Simulation summary

HSE06 gives an Al–vacancy defect pair (Al_{Ti}–V_{O}) in rutile TiO₂ (charge +2, spin 1/2, about C1 symmetry, nucleus: O with 2 Ti at 1.86 to 2.12 Å and 1 Al at 1.89 Å, 2.58 Å from the atom with the most spin) (remark: the sign means little, as η is near 1) a ¹⁷O quadrupolar coupling constant CQ of -2.07 MHz and an asymmetry of the EFG tensor of 0.92.
ωB97X-D3(BJ) gives the gas-phase reaction HF + cyclo[NHSiH2NHSiH2] → NH2SiH2NHSiH2F (second reactant: a molecular model of a silazane ring of two Si; surface modeled: silicon nitride) a bond length r(H–F) (reactant 1, reacting bond) of 0.93 Å and a Mayer bond order of the first reactant's reacting hydrogen–fluorine bond of 0.97.
HSE06 predicts that YMgIn [P-62m] (r2SCAN-optimized geometry) has an average carrier speed at the Fermi level of 5.68 ×10⁵ m/s.
transition-state theory on optB88-vdW//r²SCAN+rVV10 predicts that the reaction [CHO2]* + Ru(tmm)(CO)3 → [CHO2]Ru(tmm)(CO)2* + CO (Ru(tmm)(CO)3 = tricarbonyl(trimethylenemethane)ruthenium) at a full inhibitor layer of HCOOH (bound by HCOOH + OH* → CHO2* + H2O; 1.4 per nm²) on methylated amorphous SiO2 (a model of SiOCH), with 2.8 Si-CH3 and 1.4 OH per nm² (1.45 nm² cell, gas at 10 Pa) (remark: not checked against measurements; an unconfirmed saddle; one patch of a glass that a learned potential made; the slab may have a lower form; with estimated vibrations) has a log10(r_net / s⁻¹) per site at 150 °C, competing reactions neglected of -15.4, a log10(r_net / s⁻¹) per site at 250 °C, competing reactions neglected of -12.6 and a log10(r_net / s⁻¹) per site at 350 °C, competing reactions neglected of -10.6.
LAK ΔSCF on r²SCAN geometries predicts that an O atom (neighbours Ga at 1.89 Å (which has 5 O), In at 2.13 Å (5 O), In at 2.14 Å (6 O)) in amorphous In-Ga-O with In:Ga = 1:1 (defect-free quenched configuration #4) (remark: not checked against measurements; a learned potential made the glass) has an O 1s binding energy relative to the average for oxygen in the defect-free film of -0.84 eV.
PBEsol predicts that 3-atom Pt cluster on the Al(111) surface (adsorption only, no surface reaction) (remark: the same calculation in r2SCAN+rVV10 missed its lab check) has an energy of the heaped or upright form less the flat-lying form of 2.82 eV.
r²SCAN gives C on O's site next to interstitial H in HfZrO4 [Pc] (polar orthorhombic phase, Hf and Zr in alternate (001) planes, charge +3, at a 3-fold site of O, C1 symmetry, local vibrational mode: the highest of 5, mainly a stretch of C-H) (remark: the structure may be metastable in r2SCAN; the neighbours' giving way would lower it by roughly 1%) an anharmonic fundamental wavenumber without mode coupling of 2890 cm-1, an anharmonic v = 0 → 2 transition wavenumber of 5667 cm-1, an anharmonic fundamental ν01 after H → D isotopic substitution of 2137 cm-1, a frequency ratio r = ω_H/ωD including anharmonicity of 1.353 and a relative anharmonic correction to the harmonic frequency of -3.9 %.
ωB97M-V//ωB97X-D3(BJ) predicts that electron-attachment-induced CO loss from gas-phase MoCl(CO)₃ giving MoCl(CO)₂⁻ (remark: not checked against measurements) has a 0 K thermochemical threshold energy of -0.60 eV.
RPBE//rev-vdW-DF2 predicts that Ti(NH₂)* dissociation to Ti* + NH₂* over N/Ti-terminated TiN(100) has a reaction barrier measured from the adsorbed reactant of 1.62 eV.
HISS gives interstitial O in amorphous In-Ga-Zn oxide (In:Ga:Zn = 1:3:6) (at a site where it rests at charge 0 as a peroxide ion, with O bonded to Ga at 1.92 Å, Zn at 2.23 Å, and O bonded to Ga at 1.92 Å, Ga at 1.94 Å, Fermi level at the conduction band minimum, against ½O2) (remark: a learned potential made the glass; not checked against measurements, and a related check on crystals missed; one site in one model) an energy of formation for charge state 0 of 1.02 eV and an energy of formation for charge state -2 of -2.24 eV.
transition-state theory on rev-vdW-DF2//r²SCAN+rVV10 predicts that the reaction Si(nPr)(OMe)3 → Si(nPr)(OMe)2* + OMe* (with further changes of bonds; Si(nPr)(OMe)3 = trimethoxy(propyl)silane) on amorphous HfO2 with 6.7 OH per nm² (1.19 nm² cell, gas at 10 Pa) (remark: this method missed its lab check on sticking probabilities; a lower path may exist; one patch of a glass that a learned potential made; with estimated vibrations) has a base-10 logarithm of the unimolecular rate constant from the adsorbed state in s⁻¹ at 250 °C of 3.5.
DD-PBE0 on HSE06 geometries predicts that O on C's site next to interstitial H in 4H-SiC [P63mc] (4H polytype, charge 0, spin 1/2, on the quasi-cubic site of C, about C1 symmetry, nucleus: Si with 4 C at 1.88 to 1.89 Å, 2.96 Å from the atom with the most spin) (remark: this charge is never the stable one) has a Voronoi spin population of the atom of 0.033 electrons.
PBEsol ΔSCF on r²SCAN+rVV10 geometries predicts that an As atom (bonded to 3 H, and to Ir of the surface) of intact adsorbed AsH3 on Ir(111)-(2×2) with 0.25 ML of O in fcc sites (surface coverage 0.98 nm⁻²) (remark: not checked against measurements) has an As 3d5/2 BE shift from As with 3 bonded H neighbors in AsH₃ vapor (WF of the adsorbate-free surface added) of -0.75 eV.
PBEsol on r²SCAN geometries predicts that interstitially incorporated Ru in H-containing amorphous SiOCN (11% H) (charge state q = 0, arithmetic mean over cells) (remark: not checked against measurements; the glass is a bond-switching model; an electronic state is unsure; a lower path may be missing) has an activation barrier for moving 10 Å from the ground-state site of 2.90 eV.
ωB97M-V/C-PCM//B3LYP-D4 predicts that acid hydrolysis of the Si–O bond in the low-k organosilicate cluster model Si(CH₃)₃-OSiH₃ by aqueous H₃O⁺ (3 additional explicit water molecules, 1 M etchant, associative pathway, not the lowest path found) (remark: this method missed its lab check; probably too high, as the hydronium must stay beside the bond) has a Gibbs free energy barrier at 25 °C (largest rise from the reactants or any preceding minimum) of 97.6 kJ/mol.
HSE06 gives near-interfacial V_O defect with one F atom added, a-HfO₂ on a-In₂O₃ (at a depth of 1.0 Å in amorphous HfO₂ from interface 1) (remark: one site in one model; a lower structure may be missing; not checked against measurements) a reaction energy for defect passivation using F₂ molecules as source or sink of atoms, Fermi level at the middle of the amorphous In₂O₃ band gap (exothermic negative) of -3.24 eV and a defect passivation energy using HF precursor, 1/2 H₂ released, mid-gap Fermi level of amorphous In₂O₃ (negative = energy released) of -0.33 eV.
PBEsol predicts that an isolated Mo adatom on Rh(111) covered with 0.25 ML of C (remark: the added element's arrangement is assumed) has a shortest distance to an C atom at the transition state of the lowest-barrier hop of 2.10 Å, an elevation above the unadsorbed surface's outermost atom at the activated state of the easiest hop of 0.82 Å, a net Bader charge at the saddle point of the lowest-energy hopping path of 1.05 e and an abs(ms) of the adatom from Hirshfeld partitioning, saddle point of the lowest-barrier hop of 0.00 Bohr magnetons.
PBEsol gives a 3-atom Ir cluster on bare RuAl(110) (lowest heaped or upright form) a shortest Ir-Ir distance in the cluster of 2.36 Å, a d_min to surface Al of 2.41 Å, a sum of the Bader charges of the cluster atoms of -1.15 e, a net Hirshfeld spin moment of the cluster of 0.0 Bohr magnetons and an E_adh, frozen free-cluster reference (positive = bound) of 10.75 eV.
HSE06 predicts that H interstitial in amorphous In-Ga-Zn-O (In:Ga:Zn = 1:3:2) (model 7 (168 atoms/cell)) (remark: a learned potential made the glass; the activation energy is too high, to judge by measurements) has a minimax barrier for long-range diffusion starting at the lowest-energy site, charge state +1 of 1.14 eV.
ωB97M(2)//PBE0-D3(BJ) predicts that the gas-phase reaction BiH2(OMe) → BiH + MeOH (remark: not checked against measurements; the products need a change of spin) has an enthalpy of activation at 298 K (one step) of 150.5 kJ/mol.
rev-vdW-DF2 predicts that the surface step MoO₂(acac)* → MoO₂* + acac* on the Mo(321) surface (acac: acetylacetonate) (remark: a lower path, on which other bonds change too, may exist; a much lower path may exist) has a dTS(Mo-O), breaking bond of 2.74 Å, an absolute value of the transition-state imaginary frequency, frozen slab of 66 cm-1, a transition-state net Bader charge of the adsorbate of -1.98 e and a ZPE difference between transition state and initial state of 0.08 eV.
r²SCAN gives an O atom (neighbours Ga at 1.84 Å (which has 4 O), Ga at 1.87 Å (5 O), Zn at 2.02 Å (4 O)) in non-crystalline In–Ga–Zn oxide with [In]:[Ga]:[Zn] = 1:1:2 (defect-free quenched configuration #4) (remark: not checked against measurements; a learned potential made the glass) an initial-state chemical shift of the O 1s binding energy from its mean in the defect-free film of -0.07 eV.
rev-vdW-DF2 gives H2 adsorbed on Ru(0001) precovered with 2.0 tmm per nm² (1.02 nm² cell, tmm: trimethylenemethane) (remark: this method missed its lab check on clean surfaces; it may split as it lands) a change in adsorption energy relative to the clean surface (positive = weaker binding) of 0.10 eV.
scalar-relativistic r²SCAN predicts that an isolated pair of neutral Se and Lu atoms (lowest electronic state found, relative to the separate atoms) (remark: not checked against measurements) has a pair potential V(r) at r = 1.4 Å of 32.21 eV, a pair potential V(r) at r = 1.5 Å of 20.07 eV, a pair potential V(r) at r = 1.6 Å of 11.64 eV, a pair potential V(r) at r = 1.8 Å of 1.733 eV, a pair potential V(r) at r = 2 Å of -2.815 eV and a pair potential V(r) at r = 2.2 Å of -4.591 eV.
PBEsol + Boltzmann transport with a constant relaxation time gives KCu₄Sb₂ [R-3m] (r2SCAN-optimized geometry) (remark: the same calculation in r2SCAN missed its lab check on Hall coefficients for a constant mean free path; the mean Hall coefficient's sign depends on the scattering that is assumed; so anisotropic that a polycrystal's value can lie far from the mean; numerically unsure, as it hardly conducts in one direction) an ordinary RH at 295 K (H ∥ a, low-field limit, negative if electron-like) of -4.62 ×10⁻¹⁰ m³/C, a weak-field ordinary Hall constant at 295 K for a c-axis field (positive if hole-like) of 3.72 ×10⁻¹⁰ m³/C and an ordinary Hall effect (OHE) coefficient averaged over orientations at 295 K (weak field, negative for electrons) of -1.84 ×10⁻¹⁰ m³/C.
binary-encounter-Bethe (BEB) theory on Hartree-Fock orbitals with an ωB97M-V threshold gives gaseous P(OMe)2 (name: dimethoxophosphorus) (remark: not checked against measurements) a total electron-impact ionization cross section at the peak of 11.4 Å² and an energy of the electron-impact ionisation cross-section maximum of 81 eV.
r²SCAN-D4//ωB97X-D3(BJ) predicts that the gas-phase dissociative electron attachment e⁻ + GeMeBr → GeBr⁻ + CH3 (remark: not checked against measurements) has a 0 K thermochemical threshold energy of 1.01 eV.
a collision-limit estimate on r²SCAN-D4//PBE0-D3(BJ) predicts that the gas-phase reaction Si(SH)4 → Si(SH)3 + SH (remark: not checked against measurements) has a maximum possible log10 k∞ at 200 °C, k∞ in s⁻¹ of -19.5, a maximum possible log10 k∞ at 300 °C, k∞ in s⁻¹ of -12.9 and a maximum possible log10 k∞ at 400 °C, k∞ in s⁻¹ of -8.3.
PBE0-D3(BJ)//ωB97X-D3(BJ) gives gaseous MnH(CO)4⁺ (quartet, cation of: tetracarbonylhydridomanganese) (remark: a ground state's spin is unsure) a ΔE_elec(sextet − quartet) of 0.46 eV and an electronic energy of the doublet relative to the quartet of 0.14 eV.
r²SCAN ΔSCF on r²SCAN+rVV10 geometries predicts that a Cl atom (in Cl3Hf; bonded to Hf; accepting an H bond from N; one of 2 alike) of the adsorbed product of the step N-H* + HfCl4 → N-HfCl3* + HCl on β-Si3N4(0001) with 6.0 NH2 and 6.0 NH per nm² (coverage 0.67 per nm²) (remark: not checked against measurements; the product may have lower forms) has a Cl 2p3/2 core-level shift (CLS) from the line of Cl bound to Hf in gas-phase HfCl₄ of -4.55 eV, a Cl 2p3/2 binding-energy shift excluding final-state relaxation, relative to Cl bound to Hf in gaseous HfCl₄ of -3.47 eV and a Cl 2p3/2 core-level shift minus its initial-state part, relative to Cl bonded to Hf in gas-phase HfCl₄ of -1.08 eV.
PBE0-D3(BJ)//ωB97X-D3(BJ) predicts that the gas-phase dissociation LaMeCl2 → LaMeCl + Cl (remark: not checked against measurements) has a BDE(0 K) of 5.22 eV.
r²SCAN gives Au₂PbP₂ [Cmcm] (r2SCAN-optimized geometry with lattice parameters a < c < b) a ballistic conductance per unit area across the (111) plane of 0.515 ×10¹⁵ S/m².